DFT results

IrNi (R-3m)
functional: mBEEF
density of states N(E) averaged over approximately EF ± 0.4 eV: 1.189 states/eV per atom

hexagonal BaMgAu (P-62m, #189)
functional: r2SCAN
density of states N(E) averaged over approximately EF ± 0.4 eV: 0.655 states/eV per atom

monoclinic La3Pt3InGaSn (Pm, #6)
functional: HSE12s
density of states N(E) averaged over approximately EF ± 0.4 eV: 0.495 states/eV per atom

cubic Ti3Pd (Pm-3n, #223), Hg(Pd), 1 in 8
functional: r2SCAN+SOC
density of states N(E) averaged over approximately EF ± 0.4 eV: 1.208 states/eV per atom

ScCu2O4 (C2/c), Lu substituting for Sc, 1 in 4
functional: r2SCAN
remark: doubtful: the cells may differ in a second way, such as a distortion that only some of them made, so their differences needn't come from the stated change
density of states N(E) averaged over approximately EF ± 0.4 eV: 0.195 states/eV per atom
near-EF spin polarization: 47.50 %
largest single-site spin moment (m_max): 0.574 μB

cubic TaW2Mo (Fm-3m, #225), V(Mo)^{0}, 32-atom cell
functional: PBEsol
density of states N(E) averaged over approximately EF ± 0.4 eV: 0.586 states/eV per atom

LaPt3Al2 (Cmcm)
functional: OFR2
density of states N(E) averaged over approximately EF ± 0.4 eV: 0.456 states/eV per atom

monoclinic WAl4 (Cm, #8), Sb(W) (11-fold site), 1 in 6
functional: PBEsol
density of states N(E) averaged over approximately EF ± 0.4 eV: 0.288 states/eV per atom

triclinic La3Pt3Ge (P-1, #2), V(La)^{0} (7-fold site), 28-atom cell
functional: r2SCAN+rVV10
density of states N(E) averaged over approximately EF ± 0.4 eV: 0.648 states/eV per atom

monoclinic ordered W0.25Mo0.75S0.5Te1.5 (Pm, #6), Nb(Mo) (site 3 of 3), 1 in 6
functional: r2SCAN+D3(BJ)
density of states N(E) averaged over approximately EF ± 0.4 eV: 0.285 states/eV per atom

Cu4GaP10 (R3m), Ag substituting for Cu (6-fold site), 1 in 8
functional: HSE06
density of states N(E) averaged over approximately EF ± 0.4 eV: 0.292 states/eV per atom

tetragonal Ti2RuSi2 (P4/mbm, #127)
functional: PBEsol
density of states N(E) averaged over approximately EF ± 0.4 eV: 0.692 states/eV per atom